## Ba2LaZr3AsO8 (P4/nmm)
DFT (r2SCAN) results
energy of formation: -3.33 eV/atom